Computed values

| Crystal | Symmetry | Method | Finite-temperature volume V at 300 K (DFT-PBEsol, vibrations included) [Å^3/atom] |
|---|---|---|---|
| L12 LuAl3 | #221 | PBEsol, at 300 K with vibrations | 18.06 |